Crystal	Theory	Height of Ir relative to the top atomic plane of the clean surface [Å]	Ir displacement from the ideal lattice site [Å]	Closest iridium–rhodium contact distance [Å]	q_Bader(Ir) [e]	Maximum host-atom displacement [Å]
single iridium solute atom on a substitutional site 1.2 Å below the (110) surface of rhodium	rev-vdW-DF2	-1.18	0.02	2.61	-0.10	0.01